[LAK on r2SCAN geometries] a-GaZnO (Ga:Zn = 1:1), O atom (neighbours Ga at 1.78 Å (which has 4 O), Ga at 1.82 Å (3 O); 3.84 Å from the defect) at an O vacancy holding one H (charge -1; as H on metal; the missing O was bonded to 2 Ga and 2 Zn; nearest metals Zn at 1.9 Å, Ga at 2.1 Å, Ga at 2.1 Å, Zn at 2.2 Å and Zn at 3.2 Å) (remark: such values missed their lab check; a learned potential made the glass; metals trap two of the electrons, and in HSE06 such forms are almost never as stable as charge +1): nuclear quadrupole coupling constant C_Q of ¹⁷O = 4.26 MHz, η (EFG) = 0.53
[HSE06 on r2SCAN geometries] In-Ga-Zn oxide (amorphous, 2:1:1 metal atomic ratio), O atom (bonded to 3 Ga and 1 Zn; to 2 Ga and 1 Zn without the defect; 2.69 Å from the defect) at an O vacancy holding two H (charge +2; as one H on metal and a hydroxyl; the missing O was bonded to 1 In, 1 Ga and 2 Zn; nearest metals In at 1.8 Å, Zn at 2.0 Å, Zn at 2.2 Å, Ga at 2.4 Å and Zn at 3.6 Å) (remark: such values missed their lab check; a learned potential made the glass): nuclear quadrupole coupling constant C_Q of ¹⁷O = 4.04 MHz
[LAK on r2SCAN geometries] a-InGaZnO₄ cooled at a rate of 270 × 10¹² K/s, O atom (bonded to 3 Ga; 3.40 Å from the defect) at interstitial H (charge -1; as H on metal; nearest metals Ga at 1.6 Å, Zn at 2.5 Å, Zn at 2.8 Å, Ga at 3.1 Å and Ga at 3.2 Å) (remark: such values missed their lab check; a learned potential made the glass; usually not the lowest form at this charge): nuclear quadrupole coupling constant C_Q of ¹⁷O = 6.05 MHz
[LAK on r2SCAN geometries] a-InGaO (In:Ga = 1:1), O atom (bonded to 3 In; to 3 In and 1 Ga without the defect; 2.32 Å from the defect) at an O vacancy holding one H (charge +1; as H on metal; the missing O was bonded to 2 In and 2 Ga; nearest metals In at 2.2 Å, Ga at 2.4 Å, Ga at 2.4 Å, In at 2.8 Å and Ga at 3.4 Å) (remark: such values missed their lab check; a learned potential made the glass; the sign means little, as η is near 1): nuclear quadrupole coupling constant C_Q of ¹⁷O = 4.34 MHz
[HSE06 on r2SCAN geometries] In-Ga-Zn oxide (amorphous, 3:1:2 metal atomic ratio), O atom (bonded to 3 In and 1 Zn; 2.83 Å from the defect) at an O vacancy holding one H (charge +1; as H on metal; the missing O was bonded to 3 In; nearest metals In at 2.0 Å, In at 2.3 Å, In at 2.5 Å, Zn at 3.6 Å and In at 3.7 Å) (remark: such values missed their lab check; a learned potential made the glass): nuclear quadrupole coupling constant C_Q of ¹⁷O = -2.66 MHz
[LAK on r2SCAN geometries] amorphous In2O3, O atom (bonded to 4 In; 3.58 Å from the defect) at interstitial H (charge -1; as a hydroxyl; nearest metals In at 2.7 Å, In at 2.9 Å, In at 2.9 Å, In at 3.0 Å and In at 3.2 Å) (remark: such values missed their lab check; a learned potential made the glass; the structure isn't a minimum in HSE06; it may ionize in a larger cell; metals trap two of the electrons, and in HSE06 such forms are almost never as stable as charge +1; includes a lasting rearrangement of the glass): nuclear quadrupole coupling constant C_Q of ¹⁷O = 2.75 MHz
[DFT (r2SCAN)] a-InZnO (In:Zn = 2:1), O atom (bonded to 4 In; 2.54 Å from the defect) at an O vacancy (charge +2; the missing O was bonded to 3 In and 1 Zn; nearest metals In at 2.1 Å, In at 2.2 Å, Zn at 2.3 Å, In at 2.7 Å and Zn at 3.2 Å) (remark: such values missed their lab check; a learned potential made the glass; includes a lasting rearrangement of the glass): nuclear quadrupole coupling constant C_Q of ¹⁷O = -2.45 MHz, η (EFG) = 0.74
[LAK on r2SCAN geometries] a-GaZnO (Ga:Zn = 1:5), O atom (bonded to 4 Zn; 2.89 Å from the defect) at an O vacancy holding one H (charge -1; as H on metal; the missing O was bonded to 4 Zn; nearest metals Zn at 1.7 Å, Zn at 2.1 Å, Zn at 2.2 Å, Zn at 2.7 Å and Ga at 3.1 Å) (remark: such values missed their lab check; a learned potential made the glass; it may ionize in a larger cell; metals trap two of the electrons, and in HSE06 such forms are almost never as stable as charge +1): nuclear quadrupole coupling constant C_Q of ¹⁷O = 2.51 MHz
[HSE06 on r2SCAN geometries] amorphous In-Zn oxide (In:Zn = 5:1), O atom (neighbours In at 2.05 Å (which has 5 O), In at 2.10 Å (6 O), In at 2.19 Å (6 O); H at 2.28 Å; 2.28 Å from the defect) at interstitial H (charge -1; as H on metal; nearest metals In at 1.9 Å, In at 2.0 Å, In at 2.2 Å, In at 3.2 Å and Zn at 3.3 Å) (remark: such values missed their lab check; a learned potential made the glass; usually not the lowest form at this charge; the sign means little, as η is near 1): nuclear quadrupole coupling constant C_Q of ¹⁷O = 2.74 MHz, η (EFG) = 0.92
[DFT (r2SCAN)] amorphous In-Ga-Zn oxide (In:Ga:Zn = 5:1:6), O atom (bonded to 1 In and 2 Zn; to 1 In and 3 Zn without the defect; 2.85 Å from the defect) at interstitial H (charge +1; as a hydroxyl; nearest metals Zn at 2.4 Å, Zn at 2.6 Å, In at 2.7 Å, In at 2.9 Å and Zn at 3.0 Å) (remark: such values missed their lab check; a learned potential made the glass; the sign means little, as η is near 1): nuclear quadrupole coupling constant C_Q of ¹⁷O = -2.80 MHz, η (EFG) = 0.95
[DFT (r2SCAN)] a-InGaO (In:Ga = 3:1), O atom (bonded to 3 In at 2.05 to 2.15 Å), melt-quench model no. 1, without defects (remark: such values missed their lab check; a learned potential made the glass): nuclear quadrupole coupling constant C_Q of ¹⁷O = 3.26 MHz, η (EFG) = 0.07
[HSE06 on r2SCAN geometries] In-Ga-Zn oxide (amorphous, 1:3:6 metal atomic ratio), O atom (bonded to 2 Ga and 2 Zn; to 1 Ga and 2 Zn without the defect; 3.56 Å from the defect) at interstitial H (charge +1; as a hydroxyl; nearest metals Zn at 2.4 Å, Zn at 2.5 Å, Zn at 2.6 Å, Zn at 2.8 Å and Zn at 2.9 Å) (remark: such values missed their lab check; a learned potential made the glass; includes a lasting rearrangement of the glass): nuclear quadrupole coupling constant C_Q of ¹⁷O = -3.25 MHz
[LAK on r2SCAN geometries] a-InGaO (In:Ga = 1:2), O atom (bonded to 1 In and 2 Ga; 2.84 Å from the defect) at an O vacancy holding one H (charge +1; as H on metal; the missing O was bonded to 4 Ga; nearest metals Ga at 1.8 Å, Ga at 2.0 Å, Ga at 2.2 Å, Ga at 2.2 Å and Ga at 3.3 Å) (remark: such values missed their lab check; a learned potential made the glass): nuclear quadrupole coupling constant C_Q of ¹⁷O = 4.61 MHz
[LAK on r2SCAN geometries] a-GaZnO (Ga:Zn = 2:1), O atom (bonded to 3 Ga and 1 Zn; to 2 Ga and 1 Zn without the defect; 2.13 Å from the defect) at an O vacancy holding one H (charge +1; as H on metal; the missing O was bonded to 3 Ga; nearest metals Ga at 1.8 Å, Ga at 2.0 Å, Ga at 2.3 Å, Zn at 3.2 Å and Ga at 3.3 Å) (remark: such values missed their lab check; a learned potential made the glass; the sign means little, as η is near 1): nuclear quadrupole coupling constant C_Q of ¹⁷O = 3.67 MHz
[DFT (r2SCAN)] amorphous In-Ga-Zn oxide (In:Ga:Zn = 2:2:1), O atom (bonded to 1 In and 2 Ga; 2.70 Å from the defect) at interstitial H (charge -1; as H on metal; nearest metals In at 1.7 Å, Ga at 2.5 Å, Ga at 2.6 Å, Zn at 3.2 Å and Ga at 3.3 Å) (remark: such values missed their lab check; a learned potential made the glass; usually not the lowest form at this charge; includes a lasting rearrangement of the glass): nuclear quadrupole coupling constant C_Q of ¹⁷O = 5.73 MHz, η (EFG) = 0.46
[DFT (r2SCAN)] In-Ga-Zn oxide (amorphous, 1:2:1 metal atomic ratio), O atom (bonded to 1 In and 2 Ga at 1.85 to 2.28 Å), melt-quench model no. 3, without defects (remark: such values missed their lab check; a learned potential made the glass): nuclear quadrupole coupling constant C_Q of ¹⁷O = -3.07 MHz, η (EFG) = 0.70
[DFT (r2SCAN)] In-Ga-Zn oxide (amorphous, 4:2:3 metal atomic ratio), O atom (bonded to 1 In and 3 Zn at 1.89 to 2.14 Å), melt-quench model no. 4, without defects (remark: such values missed their lab check; a learned potential made the glass): nuclear quadrupole coupling constant C_Q of ¹⁷O = -1.96 MHz, η (EFG) = 0.10
[r2SCAN with semicore states] amorphous In-Ga-Zn oxide (In:Ga:Zn = 1:3:2), O atom (bonded to 1 In, 1 Ga and 1 Zn at 1.81 to 2.09 Å), defect-free, quenched sample 7 (remark: such values missed their lab check; a learned potential made the glass): nuclear quadrupole coupling constant C_Q of ¹⁷O = 5.11 MHz
[r2SCAN with semicore states] In-Ga-Zn oxide (amorphous, 2:1:3 metal atomic ratio), O atom (bonded to 2 In and 1 Zn at 1.96 to 2.06 Å), melt-quench model no. 2, without defects (remark: such values missed their lab check; a learned potential made the glass): nuclear quadrupole coupling constant C_Q of ¹⁷O = -3.59 MHz
[HSE06 on r2SCAN geometries] a-InZnO (In:Zn = 1:1), O atom (bonded to 1 In and 2 Zn; 2.89 Å from the defect) at an O vacancy holding two H (charge +2; as one H on metal and a hydroxyl; the missing O was bonded to 4 In; nearest metals In at 2.0 Å, In at 2.1 Å, In at 2.4 Å, In at 2.6 Å and In at 3.5 Å) (remark: such values missed their lab check; a learned potential made the glass): nuclear quadrupole coupling constant C_Q of ¹⁷O = 4.14 MHz
[HSE06 on r2SCAN geometries] amorphous In-Ga-Zn oxide (In:Ga:Zn = 5:1:3), O atom (bonded to 3 In and 1 Zn; 2.68 Å from the defect) at an O vacancy holding one H (charge +1; as H on metal; the missing O was bonded to 3 In and 1 Zn; nearest metals Zn at 1.6 Å, In at 2.1 Å, In at 2.6 Å, Zn at 3.0 Å and In at 3.0 Å) (remark: such values missed their lab check; a learned potential made the glass): nuclear quadrupole coupling constant C_Q of ¹⁷O = 1.82 MHz
[DFT (r2SCAN)] In-Ga-Zn oxide (amorphous, 4:1:1 metal atomic ratio), O atom (bonded to 4 In; 2.86 Å from the defect) at an O vacancy (charge +2; the missing O was bonded to 3 In and 1 Zn; nearest metals Zn at 2.1 Å, In at 2.4 Å, In at 2.7 Å, In at 2.8 Å and Ga at 3.2 Å) (remark: such values missed their lab check; a learned potential made the glass; includes a lasting rearrangement of the glass): nuclear quadrupole coupling constant C_Q of ¹⁷O = -1.00 MHz, η (EFG) = 0.36
[LAK on r2SCAN geometries] amorphous In-Ga-Zn oxide (In:Ga:Zn = 3:1:1), O atom (bonded to 4 In at 2.14 to 2.21 Å), defect-free, quenched sample 1 (remark: such values missed their lab check; a learned potential made the glass): nuclear quadrupole coupling constant C_Q of ¹⁷O = 1.11 MHz
[r2SCAN with semicore states] amorphous In-Zn oxide (In:Zn = 1:2), O atom (bonded to 2 In and 2 Zn at 2.05 to 2.20 Å), defect-free, quenched sample 2 (remark: such values missed their lab check; a learned potential made the glass): nuclear quadrupole coupling constant C_Q of ¹⁷O = 2.97 MHz
[HSE06 on r2SCAN geometries] Ga₂O₃ in the amorphous phase, O atom (bonded to 3 Ga; to 2 Ga without the defect; 3.66 Å from the defect) at interstitial H (charge -1; as a hydroxyl; nearest metals Ga at 2.6 Å, Ga at 2.6 Å, Ga at 2.8 Å, Ga at 2.9 Å and Ga at 3.1 Å) (remark: such values missed their lab check; a learned potential made the glass; metals trap two of the electrons, and in HSE06 such forms are almost never as stable as charge +1; includes a lasting rearrangement of the glass): nuclear quadrupole coupling constant C_Q of ¹⁷O = 5.08 MHz